Computed values

| crystal | symmetry | case | theory | remark | result |
|---|---|---|---|---|---|
| hexagonal La2O3 | P-3m1 | Al on La's site next to Ge on La's site, charge 0, spin 1/2, about C1 symmetry, nucleus: Al with 4 O at 1.77 to 1.86 Å, part of the defect, 3.21 Å from the atom with the most spin | HSE06 | this charge is never the stable one; the isotropic part lacks core polarization | smallest-magnitude principal value of the ²⁷Al hyperfine tensor 6.33 MHz; intermediate-magnitude principal component of A(²⁷Al) 6.53 MHz; ²⁷Al principal hyperfine constant Aii (largest in magnitude) 10.9 MHz |
| H_i defect in amorphous In-Ga-Zn oxide, cation ratio In:Ga:Zn = 4:2:3 | - | mean over samples, EF = E_CBM, vs. ½H2 | r²SCAN | a learned potential made the glass; the activation energy is too high, to judge by measurements | E_f + Em (lowest formation energy, long-range migration barrier), q = +1 -0.04 eV |
| the reaction SiH2I2* → SiHI2* + H* on Si-terminated Mo3Si(110) precovered with 7.4 Br per nm² | - | 1.35 nm² cell | harmonic transition-state theory on rev-vdW-DF2 | this method missed its lab check on clean surfaces' barriers; the layer rearranges into a higher form than its reference, and a lower one may exist; any barrier to entering the layer is left out; only an estimate, as no saddle converged | log10(reaction probability per collision from the gas) at 300 °C, site blocking by the layer ignored -8.5 |
| ordered Mg0.5Zn0.5Se | P-4m2 | Mg-site vanadium, ordered alloy, under the most favorable growth conditions for the defect, Δμ_V = -1.16 eV and Δμ_Mg = -1.95 eV relative to the elemental phases | r2SCAN+rVV10 with HSE06 band edges | not checked against measurements | defect formation energy of the +2 charge state for EF at the valence band edge -0.69 eV; defect formation energy of the +1 charge state for EF at the valence band edge -0.62 eV; defect formation energy of the 0 charge state for EF at the valence band edge 1.17 eV; defect formation energy of the -1 charge state for EF at the valence band edge 4.52 eV; formation energy ΔEf with the Fermi level at the center of the bandgap 0.85 eV |